{"formula": "Ba3CaCo2O8", "sg": "P-3m1", "xc": "r2SCAN+U", "energy separation to the next valence band of the same spin [eV]": 0.00}